DFT results

r²SCAN+rVV10 predicts that monoclinic CrSnS3 (P21/m) has an unscreened plasma frequency of 0.27 eV, a root-mean-square Fermi velocity of 0.99 ×10⁵ m/s, a ρ_0 × λ of 756 ×10⁻¹⁶ Ω m², a minimum unscreened plasma frequency of 0.11 eV, an ω_p,max of 0.33 eV and a figure of merit ρλ along the optimal transport axis of 482 ×10⁻¹⁶ Ω m².

r2SCAN predicts that Heusler LaAu2In (Fm-3m) has an unscreened plasma frequency of 5.83 eV, a root-mean-square Fermi velocity of 8.35 ×10⁵ m/s and a ρ_0 × λ of 12.6 ×10⁻¹⁶ Ω m².

r2SCAN predicts that orthorhombic SrCaGaSn (Amm2) has an unscreened plasma frequency of 2.33 eV, a root-mean-square Fermi velocity of 4.79 ×10⁵ m/s, a ρ_0 × λ of 44.3 ×10⁻¹⁶ Ω m², a minimum unscreened plasma frequency of 1.04 eV, an ω_p,max of 3.59 eV and a figure of merit ρλ along the optimal transport axis of 19.0 ×10⁻¹⁶ Ω m².

r²SCAN+rVV10 gives monoclinic BiZr2Se6 (C2/m) an unscreened plasma frequency of 1.62 eV, a root-mean-square Fermi velocity of 3.03 ×10⁵ m/s, a ρ_0 × λ of 63.5 ×10⁻¹⁶ Ω m², a minimum unscreened plasma frequency of 0.79 eV, an ω_p,max of 2.17 eV and a figure of merit ρλ along the optimal transport axis of 34.7 ×10⁻¹⁶ Ω m².

r2SCAN predicts that trigonal Ti4Al2ON (P-3m1) has an unscreened plasma frequency of 3.00 eV, a root-mean-square Fermi velocity of 2.66 ×10⁵ m/s, a ρ_0 × λ of 16.1 ×10⁻¹⁶ Ω m², a minimum unscreened plasma frequency of 2.09 eV, an ω_p,max of 3.37 eV and a figure of merit ρλ along the optimal transport axis of 13.2 ×10⁻¹⁶ Ω m².

r2SCAN predicts that monoclinic Hf4Nb2Sn3C3 (C2/c) has an unscreened plasma frequency of 4.14 eV, a root-mean-square Fermi velocity of 5.48 ×10⁵ m/s, a ρ_0 × λ of 17.2 ×10⁻¹⁶ Ω m², a minimum unscreened plasma frequency of 2.63 eV, an ω_p,max of 4.74 eV and a figure of merit ρλ along the optimal transport axis of 13.7 ×10⁻¹⁶ Ω m².

r2SCAN gives tetragonal Mg2PtBi (P4/mmm) an unscreened plasma frequency of 7.57 eV, a root-mean-square Fermi velocity of 11.2 ×10⁵ m/s, a ρ_0 × λ of 10.5 ×10⁻¹⁶ Ω m², a minimum unscreened plasma frequency of 6.56 eV, an ω_p,max of 8.02 eV and a figure of merit ρλ along the optimal transport axis of 9.58 ×10⁻¹⁶ Ω m².

r2SCAN gives rhombohedral Ti2Pt3Cu3 (R32) an unscreened plasma frequency of 3.08 eV, a root-mean-square Fermi velocity of 3.81 ×10⁵ m/s, a ρ_0 × λ of 22.0 ×10⁻¹⁶ Ω m², a minimum unscreened plasma frequency of 2.58 eV, an ω_p,max of 3.30 eV and a figure of merit ρλ along the optimal transport axis of 19.1 ×10⁻¹⁶ Ω m².